Crystal; Case; Method; Remark; Product-state energy referenced to the isolated neutral passivated defect and gaseous H₂ [eV]
Ge dangling bond back-bonded to three Ge atoms near the Al₂O₃/Ge(001) interface; 0.7 Å into the Ge from interface 1, the upper (001) face of Ge against Al2O3, total charge 0, reaction: Ge-H + H′2 → Ge-H′ + HH′; HISS; "one path at one site in one model; an end point may not be fully relaxed; not checked against measurements"; 0.11